Computed values

| crystal | symmetry | method | remark | result |
|---|---|---|---|---|
| BiCaF5 | P21/c, monoclinic | r2SCAN shifted to the HSE06 gap | - | static refractive index n(0) 1.65; high-frequency relative permittivity 2.71; n(589 nm) 1.67; static electronic birefringence 0.046; birefringence at a wavelength of 589 nm 0.048; reciprocal dispersive power 50 |
| Zn6NbZr2 | P6/mmm, hexagonal | r2SCAN | - | electric field gradient Vzz at Zr -14.2 ×10²¹ V/m²; Zr-site field-gradient asymmetry parameter 0.00; magnitude of e²qQ/h at the Zr site 60.3 MHz; Zr NQR frequency ν_NQR (highest line) 18.1 MHz; electric field gradient Vzz at Nb -14.8 ×10²¹ V/m²; Nb-site field-gradient asymmetry parameter 0.00 |
| Ga2Y6S3 | C2/m, monoclinic | r2SCAN | - | theoretical energy gap 0.00 eV |
| SmMnSe2O6Cl | P-1, triclinic | r2SCAN+U shifted to the HSE06 gap | 4f levels left out | threshold energy for direct absorption of 1 per micrometer 5.09 eV; theoretical absorption onset relative to the band gap 0.31 eV; threshold energy for direct absorption of 10 per micrometer 5.88 eV; direct optical absorption coefficient α at λ = 589 nm 0.00 per μm; photovoltaic efficiency limit of a 0.5 μm film from direct optical transitions 0.0 % |
| BaCuCrSe3 | P21/m | r2SCAN | - | magnetic moment 0.00 μB per atom |
| IrAgF6 | R-3, rhombohedral | HSE06 | - | max. abs. magnetic moment per Ir atom (within atomic spheres) 0.92 μ_B; max. abs. magnetic moment per F atom (within atomic spheres) 0.13 μ_B |
| NiMnSb2 | P-3m1, trigonal | r2SCAN | - | reflectivity at 450 nm 50 %; reflectivity at 550 nm 57 %; reflectivity at 633 nm 62 %; reflectivity at 650 nm 62 % |
| OsLiO4 | P2/c, monoclinic | r2SCAN | - | average Bader volume per Li atom 3.2 Å^3; average Bader volume per Os atom 9.6 Å^3; average Bader volume per O atom 13.1 Å^3 |